LAK gives Y2InGa2Sb5 in I4mm (remark: doubtful: it includes the strain energy of another functional's geometry) an E_form of -0.31 eV/atom. AM05 predicts that RuRh2In3 in P4/mmm (remark: doubtful: it includes the strain energy of another functional's geometry) has an E_form of -0.27 eV/atom. PET-OMat-S (machine-learned potential) predicts that LaAu4Ag in F-43m has an E_form of -0.48 eV/atom. r²SCAN gives rock salt LuBi an E_form of -0.93 eV/atom. PBEsol predicts that V3Te in I-42m has an E_form of 0.02 eV/atom. LDA gives CaVO2 in C2/m (remark: doubtful: it includes the strain energy of another functional's geometry) an E_form of -2.61 eV/atom. r²SCAN predicts that chalcopyrite AgAlS2 in I-42d has an E_form of -0.92 eV/atom. HSE06 gives ZnSnF6 in R-3 (remark: doubtful: it includes the strain energy of another functional's geometry) an E_form of -2.56 eV/atom. SevenNet-0 (machine-learned potential) gives WAs in Cmcm (remark: doubtful: it relaxed to a cell whose proportions differ from the given one's by over 8%) an E_form of -0.05 eV/atom. PET-OMAD-S (machine-learned potential) gives HfSi5N8 in I-4 an E_form of -1.14 eV/atom. LAK gives Y4HfAu5 in P4/mmm (remark: doubtful: it includes the strain energy of another functional's geometry) an E_form of -0.73 eV/atom. PBEsol predicts that Y2Pt4MgGa in P-3m1 has an E_form of -1.03 eV/atom. PBEsol predicts that V2Cr3Ru in R-3m has an E_form of 0.07 eV/atom. HSE06 gives Li2TlAsS4 in I-42m an E_form of -0.71 eV/atom. r2SCAN+D4 gives Bi4O3Te3 in R3m (remark: doubtful: it includes the strain energy of another functional's geometry) an E_form of -0.56 eV/atom. SevenNet-0 (machine-learned potential) gives ScMoFe in Imma an E_form of -0.19 eV/atom. r2SCAN+rVV10 predicts that Ti8PdAuZn2 in I4/mmm has an E_form of -0.32 eV/atom. PET-OMat-S (machine-learned potential) predicts that Ce4CuIn3 in P4/mmm has an E_form of -0.29 eV/atom. BLYP gives TaRh in P4/nmm an E_form of -0.45 eV/atom. HSE06+D3(BJ) gives HfSnPtTe6 in P3m1 (remark: doubtful: it includes the strain energy of another functional's geometry) an E_form of -0.51 eV/atom. HSE06 predicts that AlGa4NP4 in R3m has an E_form of -0.45 eV/atom. LDA gives La2Ir3CuGa4 in P-4m2 (remark: doubtful: it includes the strain energy of another functional's geometry) an E_form of -0.62 eV/atom. RPA@PBEsol predicts that Y2CoNi in P4/mmm (remark: doubtful: it includes the strain energy of another functional's geometry) has an E_form of -0.25 eV/atom. AM05 gives In3Al2P3As2 in Cm an E_form of -0.32 eV/atom. r²SCAN gives Cd5Mg2S6Se in R3m an E_form of -1.02 eV/atom. PBEsol gives Co3Fe3Cu2 in Cmmm an E_form of 0.09 eV/atom. r²SCAN predicts that K2ZrTaS6 in Fm-3m has an E_form of -1.34 eV/atom. HSE06 gives PbGe2Se2Te in P3m1 (remark: doubtful: it includes the strain energy of another functional's geometry) an E_form of -0.24 eV/atom. PET-OMat-S (machine-learned potential) predicts that HfNiC2 in P4/nmm has an E_form of -0.27 eV/atom. SOGGA11 predicts that Cd4HgSTe4 in Cm (remark: doubtful: it includes the strain energy of another functional's geometry) has an E_form of -0.43 eV/atom. LDA gives NbVSSe3 in P3m1 (remark: doubtful: it includes the strain energy of another functional's geometry) an E_form of -0.87 eV/atom. PBEsol gives Pb8SSe7 in P-6m2 an E_form of -0.41 eV/atom.